amorphous SiN:H containing 20 at.% hydrogen (modeled as Si₄₄N₆₂H₂₆), reaction Si-N + H2O → Si-OH + H-N of one molecule with one Si-N bond, at one 1.74 Å bond picked for a low transition state, with the attacked Si bonded to 4 N, and the leaving N to 1 H and 2 Si at angles of 115° and 124° to the bond, with the molecule beside it, before it reacts | r2SCAN+rVV10 (remark: the glass is a bond-switching model) | separation between the Si under attack and the departing N 1.80 Å | interatomic distance from the attacked Si center to the O of the reacting molecule 1.88 Å | r(O_mol···H_transferred) 0.98 Å | d(N_leaving–H_transferred) 2.07 Å
hydrogenated amorphous silicon carbonitride (SiCN:H) with 39% H (modelled as Si36N22C28H54), reaction Si-N + HF → Si-F + H-N of one molecule with one Si-N bond, at one 1.72 Å bond picked as typical, with the attacked Si bonded to 3 N and 1 C, and the leaving N to 1 H and 2 Si at angles of 118° and 128° to the bond, in the product | r2SCAN+rVV10 (remark: the glass is a bond-switching model) | separation between the Si under attack and the departing N 3.96 Å | interatomic distance from the attacked Si center to the F of the reacting molecule 1.61 Å | r(F_mol···H_transferred) 3.45 Å | d(N_leaving–H_transferred) 1.02 Å
silicon-rich hydrogenated amorphous silicon nitride (SiN:H) with 13% H (modelled as Si52N56H16), reaction Si-N + H2 → Si-H + H-N of one molecule with one Si-N bond, at one 1.79 Å bond picked for a low product, with the attacked Si bonded to 3 N and 1 Si, and the leaving N to 3 Si at angles of 111° and 128° to the bond, with the molecule beside it, before it reacts | r2SCAN+rVV10 (remark: the glass is a bond-switching model) | separation between the Si under attack and the departing N 1.79 Å | internuclear distance r between the target silicon and the molecule's hydrogen atom that attacks it 3.07 Å | H–H separation between the attacking and transferring atoms of the molecule 0.74 Å | d(N_leaving–H_transferred) 2.38 Å
amorphous Si2N2O, reaction Si-N + H2O → Si-OH + H-N of one molecule with one Si-N bond, at one 1.75 Å bond picked as typical, with the attacked Si bonded to 1 O and 3 N, and the leaving N to 3 Si at angles of 87° and 134° to the bond, in the product | r2SCAN+rVV10 (remark: a learned potential made the glass; other bonds change too; the attacked bond doesn't fully break) | separation between the Si under attack and the departing N 1.90 Å | interatomic distance from the attacked Si center to the O of the reacting molecule 1.85 Å | r(O_mol···H_transferred) 2.53 Å | d(N_leaving–H_transferred) 1.04 Å
amorphous Si3N4, reaction Si-N + H2 → Si-H + H-N of one molecule with one Si-N bond, at one 1.79 Å bond picked for a low transition state, with the attacked Si bonded to 4 N, and the leaving N to 3 Si at angles of 108° and 123° to the bond, with the molecule beside it, before it reacts | r2SCAN+rVV10 (remark: a learned potential made the glass) | separation between the Si under attack and the departing N 1.79 Å | internuclear distance r between the target silicon and the molecule's hydrogen atom that attacks it 2.89 Å | H–H separation between the attacking and transferring atoms of the molecule 0.75 Å | d(N_leaving–H_transferred) 2.93 Å